Simulation summary

compound; space group; system; theory; remark; result
BCl⁺ + H + 2e⁻ channel in electron ionization of gaseous BHCl; -; -; PBE0-D3(BJ)//ωB97X-D3(BJ); not checked against measurements; 0 K thermochemical threshold energy 12.58 eV
B/h-BN (one atom on a free-standing monolayer with a single N vacancy); -; the relaxed defect's two sides differ, and one is called the upper; rev-vdW-DF2 on r2SCAN+rVV10 geometries; "r2SCAN+rVV10 missed the one such barrier measured; changing places with one of the sheet's atoms may be far easier; partly strain, at r2SCAN+rVV10's lattice constant"; "energy at the translocation transition state referenced to the gas-phase atom -6.47 eV; energy relative to an adatom on the pristine sheet (at the transition state for passing through) -5.81 eV"
surface reaction Ti(NH)F2_ads → Ti(NH)F_ads + F_ads on TiN(100), N/Ti termination; -; -; optB88-vdW//rev-vdW-DF2; this method puts whole depositions too far uphill; ΔE of reaction with adsorbates at infinite separation 0.81 eV
amorphous Ga-Zn oxide (Ga:Zn = 2:1); -; "O atom (bonded to 1 Ga and 2 Zn; 2.70 Å from the defect) at interstitial H (charge -1; as H on metal; nearest metals Zn at 1.6 Å, Zn at 1.7 Å, Zn at 2.4 Å, Zn at 2.8 Å and Ga at 3.5 Å)"; LAK on r2SCAN geometries; "such values missed their lab check; a learned potential made the glass; usually not the lowest form at this charge; includes a lasting rearrangement of the glass; the sign means little, as η is near 1"; nuclear quadrupole coupling constant C_Q of ¹⁷O -3.28 MHz
gas-phase reaction RhCp(CO)(OH2) → RhCp(OH2) + CO; -; -; a collision-limit estimate on r2SCAN-D4//PBE0-D3(BJ); not checked against measurements; "upper-bound log10 k(p→∞) at 200 °C, with k in s⁻¹ -7.5; upper-bound log10 k(p→∞) at 300 °C, with k in s⁻¹ -2.9; upper-bound log10 k(p→∞) at 400 °C, with k in s⁻¹ 0.3"
amorphous SiO2 with one OH group per six Si atoms (Si36O75H6 model); -; reaction Si-OH + HCl → Si-Cl + H2O of one molecule with one Si-OH bond, one representative site: d(Si–O) = 1.62 Å, ∠Si–O–H = 122°, attacked Si neighbors 4 O, leaving O neighbors 1 H + 1 Si; r2SCAN+rVV10; "barely checked against measurements; the glass is a bond-switching model; probably about 0.2 eV too low, to judge by coupled cluster on molecules; leaves out any barrier to the bond's final parting"; "ΔE‡ (relative to the separated gas molecule and glass) 0.95 eV; barrier height from the molecule's lowest-energy configuration adjacent to the bond 1.35 eV"
gaseous GeFI3; -; name: fluorotriiodogermane; B2GP-PLYP-D3(BJ)//ωB97X-D3(BJ); "not checked against measurements; probably a little low, as the bonds to iodine come out too short"; "vertical electron affinity 1.39 eV; VDE (anion) 3.03 eV"
the gas-phase dissociation MnOBr2⁻ → MnBr2⁻ + O; -; -; ωB97M-V//ωB97X-D3(BJ); "not checked against measurements; unsure, as CCSD(T) disagrees; spin-contaminated"; dissociation energy at 0 K 4.18 eV
amorphous InGaZnO4; -; "O atom (bonded to 1 In, 1 Ga and 1 Zn; 2.94 Å from the defect) at an O vacancy holding one H (charge +1; as H on metal; the missing O was bonded to 2 In, 1 Ga and 1 Zn; nearest metals Ga at 1.7 Å, In at 2.4 Å, Zn at 2.6 Å, In at 2.8 Å and Zn at 3.2 Å)"; r²SCAN; "not checked against measurements; a learned potential made the glass; without the cell's charged background, about 0.2 eV higher per unit of positive charge; with the core hole its sign may differ"; "initial-state oxygen 1s core-electron binding energy minus its mean value in the film without defects 0.03 eV; initial-state ΔBE(O 1s) vs. the same atom without the defect 0.18 eV"
tetragonal TiBaO3; -; substitutional aluminum on the titanium site (Al(Ti)); DD-RSH-CAM; "the perfect host is probably unstable at 0 K; this method missed its lab check"; "ε(+/-) − E_v 1.31 eV; E_c − ε(+/-) 3.03 eV"
CoCl2(10-14); -; ligand transfer Cl* + HCOOH → HCOO* + HCl, which hands HCOO to a top Co atom (originally bonded to 5 Cl), 1.49 nm² cell; r2SCAN+rVV10; -; "interatomic O-Co distance in the activated complex (bond made by the reaction) 2.04 Å; interatomic H-Cl distance in the activated complex (bond made by the reaction) 1.34 Å; hydrogen-oxygen distance in the transition-state geometry, for the bond that breaks 1.63 Å; chlorine-cobalt distance in the transition-state geometry, for the bond that breaks 3.03 Å; ω_imag at the TS, lower bound on its absolute value 83 cm^-1"
In-Ga-Zn oxide (amorphous, 1:1:2 metal atomic ratio); -; "O atom (bonded to 2 In and 2 Zn; 3.71 Å from the defect) at an O vacancy (charge +2; the missing O was bonded to 1 In and 3 Zn; nearest metals In at 2.1 Å, Zn at 2.3 Å, Zn at 2.5 Å, Zn at 2.8 Å and Ga at 3.4 Å)"; HSE06 on r2SCAN geometries; "such values missed their lab check; a learned potential made the glass"; nuclear quadrupole coupling constant C_Q of ¹⁷O -3.08 MHz
reaction Ru(dmbd)(CO)3* → Ru(CH3C(CH)C(CH2)CH3)(CO)3* + H* on Ru(0001) precovered with 7.5 O per nm²; -; 1.59 nm² cell, dmbd: 2,3-dimethylbutadiene; r2SCAN+rVV10//rev-vdW-DF2; the same calculation in rev-vdW-DF2 missed its lab check on clean surfaces' barriers; apparent activation energy relative to the gas-phase reactant -1.90 eV
otherwise H-terminated Si(001)-(2×1); -; reaction PH2C(CH3)3(g) → PHC(CH3)3* + H* (dissociative adsorption) at the two atoms of one dimer (bare Si and bare Si), surface supercell of 2.36 nm²; RPBE//r2SCAN+rVV10; not checked against measurements; "E_ads of the unreacted molecule (negative = bound) -0.59 eV; reaction energy relative to the separated reactants -1.50 eV"
gas-phase reaction Pt(MeCp)(CH3)3 → Pt(CH3)2 + cyclo[C(CH3)CHCH(CH3)CHCH]; -; -; PBE0-D3(BJ); -; "magnitude of the imaginary frequency at the transition state 509 cm^-1; shortest Pt-C distance in the transition state (breaking bond) 2.336 Å; longest Pt-C distance in the transition state (breaking bond) 2.436 Å; C–C separation in the transition state for the incipient bond 2.08 Å"
SiH3Cl* → SiH2Cl* + H* step on the Si-terminated IrSi(011) slab (axes b < a < c); -; -; r2SCAN+rVV10//rev-vdW-DF2; not checked against measurements; ΔE of reaction with adsorbates at infinite separation -1.98 eV
2×1 reconstruction of the clean Ge(001) surface; -; reaction BH3(g) → BH2* + H* (dissociative adsorption) at the two atoms of one dimer (bare Ge and bare Ge), surface supercell of 2.56 nm²; r2SCAN+rVV10; "this method missed its lab check on barriers; other bonds change too"; activation energy for the back reaction 0.16 eV
interstitial O in a stack of monoclinic ZrO2(010) between TiN(001) electrodes; -; 2.1 Å from the electrode's outer plane at interface 2, 9.2×10¹³ per cm²; r²SCAN; "one site in one model; the defect moves or rebonds away from this site; includes a wider rearrangement of the stack; not checked against measurements"; defect formation energy at the electrode Fermi level, referenced to O2 molecules -5.63 eV
zinc blende GeSi; -; substitutional zirconium on the silicon site (Zr(Si)); r2SCAN with HSE06 band edges; -; sole stable charge state 0.00 e
CCHCO* → CHC* + CO* on Ni(111); -; -; harmonic transition-state theory on r2SCAN+rVV10//rev-vdW-DF2; the same calculation in rev-vdW-DF2 missed its lab check on barriers; "log10 of the forward rate coefficient in s⁻¹ at 200 °C 8.0; log10 of the forward rate coefficient in s⁻¹ at 300 °C 9.0; log10 of the forward rate coefficient in s⁻¹ at 400 °C 9.8; log10 of the reverse rate constant in s⁻¹ at 300 °C, per site at unit coverages 0.2"
CN adsorbed on the Co (0001) facet; -; -; r2SCAN+rVV10//rev-vdW-DF2; the same calculation in rev-vdW-DF2 missed its lab check; formation energy E_f with respect to gaseous CH4, NH3 and H2 2.11 eV
monoclinic ZrO2, space group P21/c, doped with manganese (3.12% of cation sites) and containing 1.56% compensating oxygen vacancies; -; zero stress, one Zr31MnO63 special quasirandom structure (SQS); r²SCAN; -; "mean static relative permittivity at constant strain 19.8; lowest principal static κ at fixed strain 16.7; middle principal static relative permittivity at fixed strain 20.7; largest principal low-frequency dielectric constant, clamped (fixed strain) 22.0"
PbF2⁻ + O dissociation channel of electron attachment to an isolated PbOF2 molecule; -; -; PBE0-D3(BJ)//ωB97X-D3(BJ); not checked against measurements; 0 K thermochemical threshold energy -0.84 eV
sapphire (Al2O3); -; substitutional cadmium on the aluminum site (Cd(Al)), charge-state-specific ground-state geometry; HSEsol; not checked against measurements; "ε(+/0) − E_v 0.97 eV; pressure dependence of the (+1/0) level above E_V, d(E_T − E_V)/dP 3 meV/GPa; pressure coefficient of the energy separation from the (+1/0) level up to the CBM 47 meV/GPa"
H2S on the unhydrogenated diamond(100) (2×1) surface with symmetric C–C dimers; -; not dissociated, surface concentration 0.99E14 cm-2; RPA+rSE@PBEsol//r2SCAN+rVV10; "this method missed its lab check; at best metastable, as a reacted form is lower in r2SCAN+rVV10"; electronic adsorption energy ΔE_ads, exothermic negative -0.24 eV
Hf(OMe)4 adsorbed on dried amorphous SiO2, with strained, exposed Si and 1.4 free OH per nm²; -; not dissociated, surface concentration 0.69E14 cm-2; rev-vdW-DF2//r2SCAN+rVV10; "the same calculation in r2SCAN+rVV10 missed its lab check; one small patch, and a learned potential made the glass; counts from the monomer, though the vapour can be largely dimers; the surface is metastable, as it has a lower form; at best metastable, as a reacted form is lower in r2SCAN+rVV10"; electronic adsorption energy ΔE_ads, exothermic negative -2.70 eV
gamma-InSe; R3m; C on Se's site, on the 3a site with 3 In neighbours at a mean 2.65 Å, with the pure elements as reservoirs; r2SCAN+rVV10 with HSE06 band edges; not checked against measurements; "defect formation enthalpy with the Fermi energy at midgap 4.94 eV; defect charge state q (E_F at midgap) -1 e"
Sb-substituted InGaZnO4 (R3m, 11.1% of the In sublattice, 1.4×10²¹ cm⁻³); -; Ga and Zn on separate crystal planes, periodically arranged neutral dopants, cell fixed to the undoped r2SCAN one, spin-orbit interaction omitted; HSE06 on r2SCAN geometries; not checked against measurements; "relative conduction band velocity at E_F assuming one electron per dopant (doped over undoped, with the dopant-array band-folding correction) 0.94; conduction-band spectral weight after unfolding, at the energy one electron per impurity atom would reach 80 %; Sb-projected weight of the conduction band at the E_F expected for one electron per dopant 3.9 %; site-projected conduction-band weight (replaced atom, before doping, at the level reached with one electron per dopant) 2.9 %"
non-crystalline In-Zn oxide of metal composition In:Zn = 1:1; -; "In atom (bonded to 6 O; 2.47 Å from the defect) at interstitial H (charge -1; as a hydroxyl; nearest metals Zn at 2.3 Å, In at 2.5 Å, In at 2.6 Å, In at 2.8 Å and In at 2.8 Å)"; LAK on r2SCAN geometries; "such values missed their lab check, which had only other elements; a learned potential made the glass; metals trap two of the electrons, and in HSE06 such forms are almost never as stable as charge +1; includes a lasting rearrangement of the glass; the sign means little, as η is near 1"; indium-115 quadrupolar coupling C_Q 154 MHz
N_S in free-standing monolayer Janus 2H-MoSSe; -; -; HSE; such sites, shapes and spins missed their lab check; "total magnetic moment (spin only) in charge state +1 0.0 μB; shortest N–Mo bond length, charge state +1 1.97 Å; q_Bader(N), charge state +1 -1.13 e; total magnetic moment (spin only) in charge state 0 1 μB; shortest N–Mo bond length, charge state 0 1.99 Å; q_Bader(N), charge state 0 -1.12 e"
W(CO)5(PH3) → W(CO)4(PH3) + CO (gas phase); -; -; ωB97M-V//ωB97X-D3(BJ); not checked against measurements; D_0 1.91 eV
pristine Cu2O(111); -; ordered monolayer of the carboxylic acid C13H26O2 (R-COOH → RCOO* + H*, R = dodecyl, H* on a surface anion), packing density 3.23 molecules/nm², 1 per supercell; r2SCAN+rVV10 on rev-vdW-DF2 geometries; "not checked against measurements; a non-stoichiometric surface may be more stable; protons moved, so the layer isn't quite the equation's product; includes a rearrangement of the surface"; reaction energy per molecule relative to the uncoated surface and gas-phase molecules (negative = favorable) -2.47 eV